First-principles data

Compound & Case & Theory & Remark & Fermi contact term for ¹¹⁵In [MHz] & Principal value of A(¹¹⁵In) with the smallest magnitude [MHz] & ¹¹⁵In A-tensor principal value (middle by absolute value) [MHz] & Largest-magnitude eigenvalue of the In-115 hyperfine matrix [MHz] \\
\hline
InGaZnO$_4$ in the amorphous state & In atom (neighbours O at 2.14, 2.16, 2.24, 2.27, 2.32 and 2.35 Å; nearest metal Zn at 3.15 Å; 3.85 Å from the defect) at an O vacancy (charge +1; the missing O was bonded to 1 In and 3 Ga; nearest metals Ga at 2.0 Å, Ga at 2.3 Å, Ga at 2.4 Å, In at 2.5 Å and Ga at 3.7 Å) & r2SCAN & not checked against measurements; a learned potential made the glass; it may ionize in a larger cell; this method's Ga and In couplings were 30 to 70% too small in two measured radicals; the isotropic part lacks core polarization; this form is never the stable one in HSE06 & 93.1 & 92.5 & 93.0 & 93.8 \\